Computed values

Al2NiTi in Cmcm, #63 by r2SCAN -> bulk modulus 140 GPa
BeGaAsTe in P-421m by r2SCAN -> density 5.15 g/cm³, energy above competing phases 24 meV/atom, cohesive energy 3.38 eV/atom
Mn2NaN2 in I4/mmm, #139 by r2SCAN -> density 3.93 g/cm³, cohesive energy 3.77 eV/atom, states at Fermi level 0.63 per eV per atom
Au2Cu3Ba in P6/mmm, #191 by r2SCAN -> bulk modulus 88 GPa
MgB4N4 in P-3m1, #164 by PBE -> density 3.38 g/cm³, energy above competing phases 359 meV/atom, cohesive energy 6.05 eV/atom
CoGe3Se8 in P-3m1, #164 by r2SCAN+rVV10 -> share of Se p in the states at the Fermi level 89 %
Cs2NaFeC6N6 in P21/c, #14 by r2SCAN (remark: the magnetic order is undecided) -> net magnetic moment 0.06 μB per atom
MoMn2Br7 in P2/c, #13 by r2SCAN+U+rVV10 -> volume 32.4 Å³ per atom